Calculated properties

We ran DFT (LDA) on a VMo5(100) slab in #65 (8.8 Å thin film) and found that its workfunction is 4.48 eV.

When Cd7HgS6Se2 in #156 is calculated with r2SCAN+D3(BJ)-ATM, the theoretical largest Eg near the Fermi energy is 0.691 eV and the theoretical gap between the highest occupied and lowest unoccupied levels is 0.691 eV.

We ran HSEsol on a SrZn2Sn2(100) slab in #11 (9.4 Å thin film) (remark: doubtful: it includes the strain energy of another functional's geometry) and found that its surface energy σ is 0.70 J/m^2.

When Co8LiZn3Ge4 in #139 is calculated with PET-OMat-S (machine-learned potential), the transverse acoustic velocity vT in polycrystalline form is 2.775 km/s and the Debye temperature ΘD from the average sound velocity is 405.2 K.